Computed values

- the reaction Al(C2H5)(acac)* → Al(C2H5)* + acac* on Al/Co-terminated CoAl(110), acac: acetylacetonate: rev-vdW-DF2 (remark: this method missed its lab check; the program warned about an electronic state; the saddle has no imaginary mode on a rigid slab; DFT didn't follow the whole path) E_TS − E_IS, with the adsorbed reactant as initial state 0.79 eV